formula; case; functional; remark; result
the reaction CHC* → CH* + C* on Mo(321); -; RPBE//rev-vdW-DF2; not checked against measurements; surface reaction energy ΔE, each adsorbate in its own cell 0.32 eV
CH3C(ads) → CH3(ads) + C(ads) on Ru(0001); -; optB88-vdW//rev-vdW-DF2; not checked against measurements; surface reaction energy ΔE, each adsorbate in its own cell 0.40 eV
elementary step CH3N(CH3)CHC(CH2)O* + O* → CH3N(CH2)CHC(CH2)O* + OH* on Cu(111); -; rev-vdW-DF2; not checked against measurements; surface reaction energy ΔE, each adsorbate in its own cell -0.10 eV
C2H2* → CHC* + H* step on the Si-terminated IrSi(011) slab (axes b < a < c); -; RPBE//rev-vdW-DF2; not checked against measurements; surface reaction energy ΔE, each adsorbate in its own cell 0.63 eV
the reaction CH3C(CH3)NC(CH3)N* → CH3C(CH3)N* + CH3CN* on Co/Si-terminated CoSi(100); -; optB88-vdW//rev-vdW-DF2; not checked against measurements; surface reaction energy ΔE, each adsorbate in its own cell -0.37 eV
methyl-terminated amorphous SiO2 with residual OH (2.8 Si-CH3 and 1.4 OH per nm²), a model of SiOCH; reaction O-H* + PH2(tBu) → O-PH(tBu)* + H2 (PH2(tBu) = (tert-butyl)phosphine), 1.45 nm² supercell; r2SCAN+rVV10; "not checked against measurements; one patch of a glass that a learned potential made; the slab may have a lower form"; "ΔEr for forming the adsorbed products from the non-interacting reactants -0.27 eV; E(separated products) − E(separated reactants) -0.23 eV; ΔE_des (gaseous product) 0.03 eV"
elementary step *Ti(NH)Cl3 → *Ti(HCl)NCl2 on the N/Ti-terminated (100) surface of TiN; -; r2SCAN+rVV10//rev-vdW-DF2; "this method puts whole depositions too far uphill; a bond is so stretched that an adsorbate may be little more than its pieces"; surface reaction energy ΔE, each adsorbate in its own cell 2.46 eV
amorphous In2O3; reaction In-O + HF → In-F + H-O of one molecule with one In-O bond, lowest found in a search over such bonds; r2SCAN on r2SCAN+rVV10 geometries; "the same calculation in r2SCAN+rVV10 missed its lab check on reaction energies; a learned potential made the glass; the search is unsure in glasses with a metal; the attacked bond doesn't fully break"; energy of reaction from the separated gas molecule and glass, negative when energetically favored -1.23 eV
MoF_ads → Mo_ads + F_ads on Mo3Si(110), Si-terminated; -; rev-vdW-DF2; this method puts whole depositions too far uphill; surface reaction energy ΔE, each adsorbate in its own cell 0.46 eV
Re(0001) with 1.0×10¹⁴ Cl/cm² on its terrace; etch step *ReCl + *Cl → ReCl2(g) (the Re is an adatom, and takes Cl from the terrace), 1.05 nm² surface cell; rev-vdW-DF2//r2SCAN+rVV10; not checked against measurements; ΔE_rxn before desorption of the products 0.19 eV
Al(C2H5)3 + RhCl3 → Al(C2H5)3Cl + RhCl2 reaction with all species adsorbed on Al/Rh-terminated RhAl(110); -; RPBE//rev-vdW-DF2; this method puts whole depositions too far uphill; surface reaction energy ΔE, each adsorbate in its own cell -0.74 eV
the reaction Rh(acac)2* → Rh(CH3C(O)CHC(CH2)O)(acac)* + H* on Rh(211); acac: acetylacetonate; optB88-vdW//rev-vdW-DF2; this method puts whole depositions too far uphill; surface reaction energy ΔE, each adsorbate in its own cell -0.36 eV
hydrogenated amorphous silicon nitride (SiN:H) with 20% H (modelled as Si44N62H26); reaction Si-H + H2S → Si-SH + H2 of one molecule with one Si-H bond, at one 1.47 Å bond picked as typical, with the attacked Si bonded to 1 H and 3 N, and the leaving H to 1 Si; r2SCAN+rVV10; "this method missed its lab check on reaction energies; the glass is a bond-switching model"; reaction energy E_rxn (w.r.t. the isolated molecule and bare glass, by-product outgassed, negative if downhill) -0.13 eV
borosilicate glass (BSG) with 4 B atoms per 15 Si atoms (Si30B8O72 cell); reaction Si-O + H2O → Si-OH + H-O of one molecule with one Si-O bond, attack on the Si of an SiO4 unit at one 1.62 Å bond chosen for a low saddle point, leaving O shared by 2 Si with a bridging angle of 149°; PBE0-D3(BJ) on r2SCAN+rVV10 geometries; "the same calculation in r2SCAN+rVV10 missed its lab check on reaction energies; the glass is a bond-switching model"; energy of reaction from the separated gas molecule and glass, negative when energetically favored -0.33 eV
the reaction CH3CHNCH3* → CH3CNCH3* + H* on Si-terminated MnP-type RhSi(011) (axes b < a < c); -; RPBE//rev-vdW-DF2; not checked against measurements; surface reaction energy ΔE, each adsorbate in its own cell 0.10 eV
CH2* → CH* + H* step on the Si-terminated PtSi(011) slab (axes b < a < c); -; RPBE//rev-vdW-DF2; "not checked against measurements; the surface itself rearranges"; surface reaction energy ΔE, each adsorbate in its own cell 0.46 eV
the reaction TaF5* + AlCl2* → TaF4* + AlCl2F* on Al-terminated Al3Ta(110); -; r2SCAN+rVV10//rev-vdW-DF2; this method puts whole depositions too far uphill; surface reaction energy ΔE, each adsorbate in its own cell -0.85 eV
SrTiO3 (amorphous); reaction Ti-O + H2O → Ti-OH + H-O of one molecule with one Ti-O bond, one site chosen for a low-lying TS, bond length 1.8 Å, attacked Ti neighbors: 5 O, leaving O neighbors: 1 Ti + 3 Sr, angles to the bond: 100°, 100°, 106°; PBE0-D3(BJ) on r2SCAN+rVV10 geometries; "the same calculation in r2SCAN+rVV10 missed its lab check on reaction energies; a learned potential made the glass; other bonds change too; the search is unsure in glasses with a metal; the attacked bond doesn't fully break"; energy of reaction from the separated gas molecule and glass, negative when energetically favored -0.84 eV
bare TiSi2(001) in the C54 phase; "reaction Si(nPr)(OMe)3 → C6H15O3Si* + H* (by C-H scission; Si(nPr)(OMe)3 = trimethoxy(propyl)silane), 1.57 nm² supercell"; optB88-vdW//r2SCAN+rVV10; "not checked against measurements; the slab has a lower form"; ΔEr for forming the adsorbed products from the non-interacting reactants -1.16 eV
HfAl2O5 (amorphous); reaction Al-O + H2O → Al-OH + H-O of one molecule with one Al-O bond, attack at Al with 4 O nearest neighbors, breaking a typical 1.77 Å bond to O, which has 2 Al and 1 Hf neighbors and bond angles of 113° and 142° with that bond; PBE0-D3(BJ) on r2SCAN+rVV10 geometries; "the same calculation in r2SCAN+rVV10 missed its lab check on reaction energies; a learned potential made the glass; other bonds change too; the search is unsure in glasses with a metal; the attacked bond doesn't fully break"; energy of reaction from the separated gas molecule and glass, negative when energetically favored 0.56 eV
a-Si3N4 with 4.3 NH2/nm² and 4.3 NH/nm²; "reaction OctPO3H2 → C8H18O3P* + H* (by O-H scission, opening one of the surface's Si-N bonds; OctPO3H2 = octylphosphonic acid), 2.33 nm² supercell"; r2SCAN+rVV10; "not checked against measurements; its edge-sharing tetrahedra may be unusually reactive; one patch of a glass that a learned potential made; the slab has a lower form"; ΔEr for forming the adsorbed products from the non-interacting reactants -2.08 eV
elementary step CH2CHCCH2* + O* → CH2CHCCH* + OH* on Ir(211); -; optB88-vdW//rev-vdW-DF2; not checked against measurements; surface reaction energy ΔE, each adsorbate in its own cell -0.06 eV
a-Ta2O5 slab with 4.7 surface OH per nm²; "reaction Hf(NMe2)4 → HfC8H24N4(H2)* (in which the surface's O-H bond parts, with what it took from the surface in brackets; Hf(NMe2)4 = tetrakis(dimethylamido)hafnium) at a full inhibitor layer of trimethoxy(propyl)silane (bound by Si(nPr)(OMe)3 + H* → SiC5H13O2* + CH4O; 1.6 per nm²), 1.27 nm² supercell"; HSE06-D3(BJ)//r2SCAN+rVV10; "not checked against measurements; one patch of a glass that a learned potential made; the slab has a lower form"; ΔEr for forming the adsorbed products from the non-interacting reactants -0.85 eV
otherwise H-passivated Si(001)-2×1 surface with rebonded SB steps; "reaction SiHCl(g) → SiHCl* (addition to dangling bonds; the Si atom bridges the two sites) at the two atoms of the upper terrace's last dimer (bare Si and bare Si), 4.73 nm² surface cell"; HSE06-D3(BJ)//r2SCAN+rVV10; not checked against measurements; E_rxn (product vs. separated reactants) -3.36 eV